Calculated properties

crystalline germanium (Fd-3m) with 3.4×10²⁰ cm⁻³ of phosphorus impurities occupying 0.781% of the lattice sites (periodic array of neutral dopants, at the undoped r2SCAN lattice, no spin-orbit coupling, conduction band edge taken at L) was studied in TASK on r2SCAN geometries (remark: the same calculation in HSE06 missed its lab check; the sampled k-points may miss some valleys), where its optical effective mass of electrons m*_opt equals 0.156 m₀ and its bare free-carrier plasmon energy equals 1.74 eV. Within CCSD(T)//ωB97X-D3(BJ), the gas-phase dissociative ionization e⁻ + AlMe2Cl → AlMe2 + Cl⁺ + 2 e⁻ (remark: not checked against measurements) is found to have an Eth (thermochemical, 0 K) of 18.18 eV. gaseous GeF2Cl (name: chlorodifluorogermyl radical) was studied in B2GP-PLYP-D3(BJ)//ωB97X-D3(BJ) (remark: not checked against measurements), where its vertical IE equals 10.66 eV, its adiabatic ionization energy equals 9.38 eV, its vertical first electron affinity equals 2.90 eV, its electron affinity (adiabatic) equals 3.78 eV and its anion vertical electron detachment energy (VEDE) equals 4.45 eV. the exchange reaction TaI5(g) + SiH2Cl2(g) → TaClI4(g) + SiH2ClI(g) was studied in transition-state theory with Eckart tunneling on r2SCAN-D4//ωB97X-D3(BJ) (remark: not checked against measurements), where its log₁₀[k∞(100 °C)/(cm³ molec⁻¹ s⁻¹)] equals -26.0, its log₁₀[k∞(200 °C)/(cm³ molec⁻¹ s⁻¹)] equals -23.7, its log₁₀[k∞(300 °C)/(cm³ molec⁻¹ s⁻¹)] equals -22.2 and its log₁₀[k∞(400 °C)/(cm³ molec⁻¹ s⁻¹)] equals -21.2.